Simulation summary

## SiCl2I2 adsorbed on Si-terminated Mo5Si3(110)
rev-vdW-DF2 results
remark: this method missed its lab check
adsorbate binding energy (negative = attractive): -0.77 eV
energy of formation from HCl(g), SiH4(g), HI(g) and H2(g): -3.64 eV